Relaxed structures from a DFT study of interstitial O near the interface of amorphous HfO2 on amorphous Al2O3

They can include metastable forms and reference structures, such as a clean host or a free molecule. Learned potentials proposed many of the starting structures, and made any amorphous part.

A periodic cell (Al52Hf40O159, charge -1, net moment 1 μB), relaxed in r2SCAN:
251
Lattice="11 0 0 0 11 0 0 0 23.3476" pbc="T T T"
Al 3.309 7.152 0.026
O 0.759 4.509 0.139
O 9.69 3.104 0.342
Hf 0.041 6.526 0.258
Hf 1.169 9.474 0.325
O 2.391 0.127 0.512
Hf 4.712 2.268 0.46
O 3.763 5.437 0.517
O 7.145 7.301 0.565
Hf 8.197 1.917 0.952
Hf 4.486 9.987 0.996
Hf 8.059 8.971 1.092
O 1.745 7.593 1.173
O 10.046 8.214 1.157
O 4.409 7.812 1.343
O 8.571 0.003 1.506
O 0.962 1.915 1.635
O 7.406 5 1.555
Hf 5.34 5.777 1.848
O 6.289 9.794 1.811
O 4.279 1.106 1.977
O 5.015 3.732 1.98
O 10.11 5.588 1.971
Hf 10.915 3.684 2.102
O 0.847 9.848 2.345
O 6.785 1.615 2.547
Hf 2.284 0.693 2.724
O 3.399 9.902 2.684
O 9.114 2.812 2.757
O 1.569 4.339 2.98
Hf 2.864 7.97 3.08
Hf 10.618 8.323 3.153
O 8.42 9.015 3.177
Hf 8.386 5.248 3.333
O 3.853 6.247 3.305
Hf 7.322 10.873 3.393
O 6.567 6.443 3.493
Hf 5.247 2.595 3.686
O 1.131 7.141 3.691
O 3.428 1.805 4.123
O 9.4 6.955 4.188
O 7.051 3.908 4.282
O 9.84 4.037 4.275
O 1.209 0.828 4.427
O 8.924 0.516 4.515
Hf 2.514 5.075 4.478
O 4.463 4.242 4.596
Hf 7.449 7.899 4.739
O 6.285 9.686 4.701
Hf 8.469 2.515 4.97
O 3.196 8.431 4.999
O 10.778 9.124 5
O 6.441 1.53 5.157
Hf 10.737 0.083 5.493
O 1.848 3.485 5.546
Hf 5.725 5.503 5.636
O 7.755 5.979 5.704
O 5.716 7.509 5.875
O 1.455 6.066 6.05
Hf 4.626 9.254 6.015
O 4.138 0.219 6.07
Hf 2.594 1.6 6.063
Hf 10.61 7.218 6.111
O 10.306 2.026 6.189
O 10.15 5.196 6.247
O 8.52 8.64 6.212
O 1.402 0.003 6.827
O 8.177 3.195 6.842
O 3.921 5.592 6.781
O 4.276 2.764 6.877
Hf 0.695 4.145 7.053
Hf 5.627 1.236 7.163
O 0.959 8.198 7.36
O 9.892 10.612 7.435
O 6.352 4.975 7.524
Hf 8.454 5.119 7.49
O 7.7 0.842 7.562
Hf 7.915 9.85 7.606
Hf 2.62 6.929 7.709
O 5.871 10.109 7.662
O 1.622 2.436 7.839
O 9.566 7.014 7.855
O 3.725 8.679 7.87
Hf 9.409 1.815 8.065
O 10.088 3.807 8.421
Hf 4.724 4.141 8.391
Hf 0.652 9.944 8.377
O 1.488 5.365 8.453
O 3.871 0.802 8.665
O 5.908 2.48 8.818
O 4.088 5.949 9.338
O 0.004 0.838 9.368
O 8.388 9.261 9.396
Hf 4.302 9.951 9.43
O 8.408 5.5 9.538
Hf 2.218 1.673 9.619
O 3.201 3.539 9.684
O 2.132 10.354 9.754
Hf 9.434 7.357 9.873
O 10.989 8.71 9.936
O 8.848 2.204 9.988
O 2.208 7.331 9.975
O 5.798 8.48 10.028
Hf 2.186 5.252 10.345
O 5.886 0.009 10.381
Hf 9.59 4.061 10.516
O 0.794 3.785 10.562
Hf 5.561 2.011 10.774
O 5.601 4.05 10.822
Hf 4.554 7.157 10.899
O 10.551 6.065 11.008
Hf 7.242 9.647 11.073
O 3.712 1.511 11.238
O 3.654 8.981 11.249
Hf 10.201 0.846 11.281
Hf 1.533 8.904 11.363
O 8.386 7.901 11.508
O 1.282 1.451 11.596
O 8.273 0.28 11.768
O 8.267 4.464 12.048
O 3.222 5.969 12.037
O 6.158 6.529 12.046
O 10.16 2.699 12.113
Al 6.531 4.781 12.059
O 10.979 10.125 12.112
Al 0.867 3.175 12.231
O 6.469 2.083 12.629
Al 2.747 1.219 12.721
Al 10.755 6.288 12.768
O 1.125 7.464 12.848
Al 7.5 7.361 12.984
O 6.83 9.121 13.008
O 0.646 4.782 13.096
O 2.13 10.463 13.208
Al 8.124 1.358 13.299
O 2.249 2.922 13.354
O 9.085 6.356 13.566
Al 2.749 6.63 13.646
O 4.243 0.661 13.651
O 9.815 0.737 13.699
O 6.593 4.61 13.85
Al 0.334 10.68 13.872
Al 8.381 4.561 13.966
O 3.552 8.214 14.001
Al 5.629 1.584 14.136
O 8.633 2.825 14.287
Al 3.58 10.034 14.255
O 7.018 0.515 14.507
O 4.377 5.891 14.494
Al 1.53 4.093 14.673
O 6.764 7.31 14.742
Al 6.839 9.756 14.666
O 0.871 1.211 14.878
Al 10.217 2.121 14.913
Al 4.912 7.555 15.023
Al 5.396 4.632 15.12
O 1.95 5.844 15.075
O 10.835 9.646 15.223
O 10.84 3.814 15.337
O 5.189 9.519 15.298
O 5.231 2.825 15.358
O 8.233 9.2 15.607
O 8.43 5.212 15.785
O 3.059 10.797 15.775
Al 8.213 7.319 15.886
Al 2.2 1.343 16.029
O 2.415 3.2 15.979
O 9.984 7.088 16.209
O 9.661 1.224 16.335
Al 10.247 5.187 16.425
Al 9.335 10.426 16.355
Al 0.061 8.461 16.514
O 4.323 7.382 16.687
Al 2.272 6.26 16.814
O 5.866 4.909 16.865
Al 4.361 10.301 16.986
Al 5.516 2.406 17.126
O 1.629 7.924 17.156
O 5.293 0.74 17.292
O 7.256 2.853 17.342
Al 7.647 4.658 17.314
O 0.724 5.509 17.347
O 7.374 7.204 17.483
Al 8.521 1.661 17.575
O 10.35 9.701 17.646
O 8.02 10.984 17.606
O 2.499 1.546 17.735
Al 2.567 3.385 17.772
Al 5.63 7.647 17.818
O 9.586 4.37 17.913
O 3.206 5.185 17.886
O 5.554 9.364 18.04
O 2.984 10.06 18.195
O 4.429 3.175 18.382
Al 4.921 4.99 18.445
Al 2.128 8.658 18.692
Al 6.906 10.261 18.723
O 1.186 3.544 18.929
Al 0.173 5.048 19.02
O 7.627 5.144 19.046
O 9.132 2.067 19.145
Al 2.723 0.499 19.235
O 5.333 6.596 19.168
Al 8.03 6.989 19.262
Al 10.699 10.38 19.258
O 0.89 0.622 19.54
O 9.752 6.887 19.493
O 7.698 8.88 19.522
Al 8.819 3.856 19.574
O 0.69 8.988 19.684
O 3.075 7.92 19.946
O 1.139 6.256 19.955
O 6.723 0.451 20.1
O 2.8 1.994 20.25
Al 1.048 2.294 20.167
O 5.366 4.446 20.253
Al 4.012 3.22 20.396
O 9.467 10.821 20.414
O 10.277 4.261 20.506
Al 0.022 7.551 20.468
O 3.8 10.646 20.539
Al 8.276 1.318 20.575
Al 2.707 6.308 20.787
O 7.846 3.081 20.86
Al 5.74 6.096 20.973
O 7.283 6.987 20.983
O 2.995 4.527 21.12
Al 3.998 8.887 21.148
Al 7.279 8.721 21.231
Al 5.305 0.309 21.267
O 5.098 2.253 21.436
O 5.686 9.376 21.521
Al 6.413 3.491 21.694
O 4.339 6.966 21.715
O 0.533 2.427 21.858
O 0.093 8.085 22.178
Al 9.524 10.694 22.17
Al 10.414 3.891 22.283
O 8.473 1.067 22.355
O 6.401 5.119 22.399
O 1.949 6.344 22.425
O 8.409 9.34 22.444
O 9.451 5.59 22.676
O 3.123 8.955 22.777
Al 2.51 4.547 22.902
O 0.082 10.968 22.885
O 5.167 0.376 23.042
O 2.848 2.783 23.22
Al 1.348 1.541 23.254
O 6.639 2.746 23.343
Al 7.786 5.756 23.318

A periodic cell (Al52Hf40O159, charge -2), relaxed in r2SCAN:
251
Lattice="11 0 0 0 11 0 0 0 23.3476" pbc="T T T"
Al 7.731 5.641 0.021
Al 1.627 1.792 0.054
Al 3.261 7.212 0.061
O 0.789 4.499 0.234
Hf 0.001 6.478 0.194
Hf 1.07 9.549 0.364
O 2.319 0.2 0.517
Hf 8.342 1.673 0.459
Hf 4.877 2.311 0.479
O 3.755 5.533 0.599
O 6.987 7.164 0.67
O 9.778 3.02 0.826
Hf 4.472 10.015 0.983
O 9.999 8.143 1.135
Hf 8.018 8.847 1.069
O 1.668 7.632 1.202
O 4.37 7.878 1.369
O 8.584 10.886 1.454
O 7.479 4.98 1.658
O 1.15 2.041 1.765
O 6.285 9.787 1.769
Hf 5.382 5.871 1.867
O 4.399 1.151 2.016
O 5.12 3.793 1.98
O 10.21 5.686 2.097
Hf 0.077 3.812 2.233
O 0.776 9.86 2.37
O 7.034 1.726 2.572
O 3.371 9.954 2.656
Hf 2.379 0.765 2.806
O 1.724 4.447 3.073
Hf 2.883 8.007 3.078
Hf 10.666 8.228 3.091
O 8.437 8.956 3.132
Hf 7.429 10.896 3.253
Hf 8.435 5.259 3.387
O 3.945 6.331 3.382
O 6.592 6.47 3.55
Hf 5.335 2.643 3.67
O 9.592 3.546 3.686
O 1.21 7.152 3.769
O 3.512 1.843 4.174
O 9.43 6.96 4.24
O 7.088 3.952 4.358
O 8.964 0.542 4.48
O 1.271 0.872 4.479
O 4.527 4.241 4.629
Hf 2.631 5.181 4.612
Hf 7.476 7.959 4.739
O 6.361 9.766 4.679
O 10.781 9.121 4.95
O 3.233 8.565 4.962
Hf 8.407 2.491 5.065
O 6.438 1.609 5.218
Hf 10.765 0.063 5.463
O 1.91 3.531 5.597
Hf 5.731 5.574 5.632
O 7.764 6.039 5.754
O 5.783 7.607 5.906
Hf 4.673 9.308 6
O 4.171 0.278 6.116
Hf 2.62 1.642 6.114
O 1.372 6.071 6.092
Hf 10.578 7.205 6.084
O 10.291 2.051 6.182
O 10.097 5.118 6.161
O 8.577 8.636 6.233
O 3.854 5.858 6.53
O 1.42 0.022 6.84
O 8.144 3.193 6.919
O 4.322 2.829 7.014
Hf 0.666 4.167 7.04
Hf 5.663 1.267 7.179
O 0.951 8.227 7.335
O 9.918 10.617 7.41
O 7.751 0.842 7.516
O 6.301 5.013 7.523
Hf 8.445 5.128 7.481
Hf 7.93 9.853 7.593
Hf 2.596 6.967 7.684
O 5.893 10.147 7.688
O 3.719 8.719 7.844
O 1.592 2.439 7.859
O 9.607 6.962 7.859
Hf 9.457 1.805 8.074
O 10.094 3.816 8.43
O 1.498 5.374 8.444
Hf 0.66 9.947 8.369
Hf 4.877 4.059 8.592
O 3.865 0.821 8.7
O 6.006 2.389 8.916
O 4.117 5.921 9.301
O 10.996 0.822 9.383
O 8.407 9.257 9.382
Hf 4.282 9.953 9.416
O 8.391 5.495 9.536
Hf 2.204 1.678 9.634
O 3.196 3.529 9.701
O 2.128 10.356 9.76
Hf 9.449 7.343 9.862
O 0.012 8.679 9.928
O 8.87 2.189 9.993
O 2.269 7.336 9.976
O 5.792 8.468 10.006
Hf 2.191 5.235 10.318
O 5.858 10.967 10.418
Hf 9.589 4.057 10.509
O 0.8 3.773 10.559
O 5.613 4.006 10.779
Hf 5.574 1.92 10.865
Hf 4.518 7.167 10.867
O 10.549 6.044 10.999
Hf 7.242 9.611 11.059
Hf 10.174 0.856 11.296
O 3.703 1.507 11.276
O 3.657 8.998 11.25
Hf 1.533 8.911 11.373
O 8.382 7.873 11.49
O 1.267 1.445 11.608
O 8.232 0.283 11.758
O 8.244 4.434 12.023
Al 6.515 4.775 12.03
O 3.221 5.939 12.018
O 6.137 6.514 12.004
O 10.159 2.712 12.119
O 10.952 10.112 12.095
Al 0.865 3.178 12.235
Al 2.72 1.208 12.747
O 6.426 2.058 12.697
Al 10.748 6.272 12.762
O 1.113 7.447 12.831
Al 7.481 7.33 12.964
O 6.827 9.093 12.984
O 0.647 4.778 13.098
O 2.107 10.427 13.175
Al 8.088 1.324 13.319
O 2.237 2.914 13.363
O 9.072 6.328 13.542
Al 2.734 6.583 13.634
O 4.193 0.641 13.7
O 9.799 0.722 13.672
O 6.585 4.621 13.818
Al 8.367 4.538 13.947
Al 0.312 10.651 13.86
O 3.513 8.176 13.975
Al 5.593 1.527 14.222
Al 3.539 9.985 14.247
O 8.61 2.801 14.277
O 7.006 0.46 14.51
O 4.36 5.874 14.469
Al 1.521 4.056 14.691
O 6.744 7.289 14.715
Al 6.819 9.702 14.656
O 0.857 1.177 14.857
Al 10.197 2.097 14.906
Al 4.883 7.538 15.005
Al 5.395 4.635 15.098
O 1.94 5.808 15.082
O 5.155 9.475 15.245
O 10.816 9.607 15.196
O 5.215 2.857 15.325
O 10.822 3.785 15.322
O 8.23 9.155 15.572
O 8.416 5.188 15.765
O 2.955 10.684 15.77
Al 8.197 7.282 15.871
Al 2.171 1.278 16.043
O 2.385 3.139 15.993
O 9.973 7.058 16.198
O 9.633 1.187 16.311
Al 9.309 10.392 16.337
Al 10.228 5.15 16.429
Al 0.046 8.438 16.506
O 4.309 7.373 16.669
O 5.861 4.887 16.843
Al 2.233 6.217 16.826
O 5.205 0.746 17.002
Al 4.306 10.271 16.96
Al 5.497 2.401 17.089
O 1.609 7.89 17.159
O 7.247 2.793 17.297
Al 7.637 4.585 17.283
O 0.695 5.463 17.36
O 7.343 7.205 17.45
Al 8.506 1.601 17.587
O 10.354 9.701 17.623
O 7.988 10.924 17.555
O 2.466 1.485 17.748
Al 2.569 3.326 17.788
Al 5.612 7.654 17.802
O 9.564 4.288 17.881
O 3.191 5.149 17.871
O 5.536 9.382 17.991
O 2.968 10.039 18.221
O 4.427 3.143 18.348
Al 4.907 4.974 18.425
Al 2.1 8.636 18.696
Al 6.915 10.211 18.717
O 1.198 3.504 18.953
Al 0.154 4.979 19.047
O 7.611 5.111 18.983
O 9.177 1.978 19.129
O 5.298 6.599 19.143
Al 7.985 6.91 19.225
Al 2.707 0.479 19.278
Al 10.687 10.378 19.256
O 9.713 6.814 19.439
Al 8.805 3.769 19.541
O 7.624 8.793 19.509
O 0.878 0.602 19.626
O 0.644 8.951 19.658
O 1.12 6.219 19.947
O 6.639 0.45 19.958
O 3.032 7.921 19.973
O 2.798 1.993 20.247
Al 1.031 2.293 20.246
O 5.273 4.472 20.233
Al 10.968 7.499 20.41
O 9.384 10.715 20.355
O 7.527 3.001 20.496
Al 3.964 3.232 20.457
O 10.267 4.16 20.512
Al 8.277 1.325 20.643
O 3.818 10.651 20.553
Al 2.665 6.311 20.815
Al 5.66 6.083 20.975
O 7.232 6.879 20.951
O 2.963 4.539 21.186
Al 7.193 8.602 21.202
Al 3.954 8.909 21.168
Al 5.383 0.281 21.267
O 5.055 2.287 21.503
Al 6.377 3.499 21.612
O 5.66 9.344 21.554
O 4.301 6.979 21.736
O 9.266 2.166 21.994
O 0.77 2.448 22.002
O 10.994 7.943 22.113
Al 9.3 10.405 22.057
O 7.803 0.389 22.247
Al 10.28 3.584 22.378
O 6.328 5.078 22.415
O 8.409 8.93 22.413
O 1.935 6.363 22.462
O 9.386 5.385 22.78
O 3.082 8.992 22.794
O 10.751 10.712 22.918
O 5.099 0.4 23.036
Al 2.527 4.622 22.975
O 6.772 2.764 23.26
O 3.03 2.918 23.343

A periodic cell (Al52Hf40O159, charge -2), relaxed in r2SCAN:
251
Lattice="11 0 0 0 11 0 0 0 23.3476" pbc="T T T"
O 6.693 2.707 0.017
Al 3.21 7.373 0.048
O 0.716 4.798 0.11
Al 7.682 5.718 0.109
Hf 4.71 2.3 0.434
O 2.644 0.568 0.538
O 9.793 3.07 0.56
O 3.645 5.683 0.572
Hf 1.327 9.887 0.604
O 6.838 7.23 0.654
Hf 8.284 1.813 0.82
Hf 4.49 10.116 1.032
Hf 7.893 8.924 1.123
O 1.647 7.812 1.182
O 9.632 7.912 1.179
O 4.331 7.978 1.424
O 8.496 10.935 1.534
O 7.414 5.038 1.726
O 1.111 2.174 1.767
O 5.032 3.819 1.898
Hf 5.311 5.952 1.873
O 6.196 9.838 1.996
O 4.584 1.192 2.103
Hf 0.044 3.994 2.128
O 10.157 5.76 2.337
O 0.406 9.84 2.372
O 3.027 10.07 2.454
O 7.223 1.852 2.711
Hf 2.478 1.068 2.797
Hf 10.594 8.079 3.001
O 1.681 4.464 3.054
Hf 2.834 8.07 3.058
O 8.368 9.023 3.2
O 3.886 6.385 3.357
Hf 7.385 10.923 3.409
O 9.544 3.498 3.542
Hf 8.419 5.303 3.454
Hf 5.409 2.763 3.648
O 6.54 6.523 3.582
O 1.234 7.128 3.769
O 3.588 1.984 4.202
O 9.361 7.02 4.307
O 1.361 0.88 4.45
O 7.071 3.973 4.407
O 9.008 0.518 4.514
O 4.526 4.338 4.573
Hf 2.587 5.246 4.585
Hf 7.461 7.98 4.791
O 3.286 8.753 4.858
O 10.803 9.062 4.942
O 6.419 9.816 4.887
Hf 8.458 2.485 5.007
O 6.475 1.566 5.155
Hf 10.836 0.004 5.391
O 1.926 3.568 5.582
Hf 5.704 5.606 5.657
O 7.737 6.042 5.765
O 5.761 7.628 5.959
O 4.189 0.322 6.116
Hf 2.634 1.68 6.12
O 10.327 2.062 6.138
O 10.068 5.093 6.088
O 1.34 6.082 6.108
Hf 10.562 7.236 6.082
Hf 4.662 9.334 6.065
O 8.599 8.588 6.302
O 3.815 5.92 6.5
O 1.44 0.025 6.817
O 8.146 3.179 6.878
O 4.359 2.865 7.004
Hf 0.649 4.179 7.005
Hf 5.691 1.295 7.153
O 0.956 8.239 7.343
O 9.931 10.625 7.364
O 7.762 0.851 7.494
O 6.291 5.022 7.541
Hf 8.443 5.106 7.463
Hf 7.925 9.868 7.581
Hf 2.567 6.962 7.716
O 5.879 10.189 7.747
O 1.608 2.453 7.839
O 9.649 6.899 7.868
O 3.699 8.728 7.865
Hf 9.48 1.8 8.017
O 10.091 3.817 8.399
O 1.496 5.351 8.449
Hf 0.665 9.968 8.352
Hf 4.89 4.059 8.621
O 3.863 0.846 8.708
O 6.02 2.381 8.922
O 4.106 5.927 9.294
O 0.014 0.827 9.359
O 8.413 9.261 9.364
Hf 4.287 9.977 9.426
O 8.39 5.477 9.53
Hf 2.199 1.694 9.63
O 3.195 3.538 9.711
Hf 9.464 7.331 9.847
O 2.131 10.36 9.758
O 0.009 8.691 9.915
O 8.896 2.173 9.96
O 2.247 7.323 9.982
O 5.801 8.471 10.011
Hf 2.167 5.229 10.332
O 0.797 3.732 10.534
Hf 9.583 4.037 10.485
O 5.854 10.96 10.464
O 5.608 4.009 10.778
Hf 5.569 1.913 10.862
Hf 4.526 7.163 10.857
O 10.577 6.033 10.973
Hf 7.258 9.602 11.053
O 3.654 8.986 11.244
Hf 10.184 0.847 11.272
O 3.697 1.508 11.273
Hf 1.531 8.909 11.355
O 8.395 7.862 11.477
O 1.266 1.426 11.607
O 8.248 0.279 11.75
O 8.24 4.407 12.008
Al 6.518 4.773 12.025
O 3.247 5.941 12.021
O 6.148 6.515 12.006
O 10.154 2.696 12.114
O 10.96 10.107 12.097
Al 0.863 3.157 12.22
Al 2.725 1.195 12.744
O 6.443 2.06 12.683
Al 10.767 6.263 12.741
O 1.129 7.447 12.822
O 0.68 4.773 13.049
Al 7.505 7.322 12.958
O 6.873 9.092 12.994
O 2.119 10.426 13.193
Al 8.105 1.318 13.307
O 2.24 2.898 13.351
O 9.085 6.293 13.508
Al 2.767 6.598 13.626
O 4.219 0.638 13.682
O 9.806 0.714 13.68
O 6.587 4.609 13.814
Al 8.373 4.521 13.927
Al 0.322 10.65 13.859
O 3.551 8.187 13.992
Al 5.616 1.532 14.199
O 8.606 2.788 14.281
Al 3.563 9.997 14.258
O 7.02 0.463 14.509
O 4.391 5.884 14.507
Al 1.533 4.054 14.661
O 6.777 7.301 14.723
Al 6.853 9.704 14.665
O 0.871 1.168 14.865
Al 10.207 2.088 14.892
O 1.962 5.803 15.04
Al 4.915 7.546 15.03
Al 5.417 4.623 15.114
O 10.819 3.782 15.249
O 10.819 9.622 15.208
O 5.239 2.83 15.346
O 5.194 9.491 15.279
O 8.232 9.176 15.64
O 8.405 5.177 15.761
O 3.021 10.72 15.783
Al 8.204 7.288 15.894
Al 2.189 1.285 16.046
O 2.388 3.143 15.978
O 9.991 7.049 16.097
O 9.668 1.204 16.33
Al 10.203 5.123 16.369
Al 9.341 10.408 16.374
Al 0.047 8.422 16.485
O 4.347 7.424 16.697
Al 2.217 6.19 16.79
O 5.889 4.864 16.858
Al 4.379 10.26 16.981
O 5.261 0.732 17.14
Al 5.509 2.392 17.116
O 1.618 7.871 17.128
O 0.7 5.384 17.247
Al 7.668 4.55 17.3
O 7.252 2.77 17.368
O 7.346 7.172 17.476
Al 8.577 1.648 17.619
O 10.392 9.693 17.642
O 8.064 10.966 17.643
O 2.495 1.514 17.753
Al 2.569 3.349 17.774
O 9.543 4.166 17.816
O 3.207 5.149 17.828
Al 5.631 7.643 17.849
O 5.619 9.373 18.075
O 3.015 10.067 18.207
O 4.433 3.155 18.362
Al 4.918 4.954 18.427
Al 2.167 8.645 18.641
Al 7.019 10.181 18.781
O 1.159 3.502 18.919
Al 0.127 4.988 18.932
O 9.807 6.654 18.873
O 7.634 5.047 19.027
O 9.213 1.984 19.207
O 5.301 6.554 19.161
Al 8.073 6.876 19.197
Al 2.769 0.516 19.273
Al 10.763 10.351 19.287
O 7.876 8.805 19.511
O 0.946 0.599 19.624
Al 8.823 3.777 19.6
O 0.704 8.907 19.622
O 1.211 6.234 19.729
O 3.132 7.992 19.915
Al 10.906 7.392 19.987
O 6.839 0.422 20.123
Al 1.048 2.31 20.214
O 2.804 2.05 20.282
O 5.366 4.429 20.275
Al 3.972 3.293 20.526
O 10.222 4.358 20.505
O 3.887 10.702 20.531
O 9.604 10.716 20.528
Al 8.426 1.189 20.658
Al 2.682 6.429 20.732
O 7.897 2.985 20.921
O 7.286 6.92 20.915
Al 5.706 6.103 21
O 2.982 4.678 21.166
Al 7.402 8.656 21.221
Al 4.067 8.926 21.151
Al 5.413 0.276 21.27
O 10.07 7.27 21.433
O 5.789 9.365 21.399
O 5.088 2.277 21.503
Al 6.451 3.476 21.699
O 4.348 7.058 21.727
O 0.569 2.66 21.882
O 1.872 6.703 22.298
Al 9.86 10.468 22.318
O 8.659 0.929 22.403
Al 10.368 4.016 22.375
O 6.348 5.087 22.445
O 8.341 9.343 22.539
O 0.045 9.079 22.704
O 3.248 9.159 22.815
Al 2.466 4.765 22.936
O 9.305 5.43 22.927
O 0.209 0.424 23.135
O 5.32 0.372 23.053
Hf 10.859 6.964 23.137
Al 1.372 1.814 23.331
O 2.892 3.045 23.257
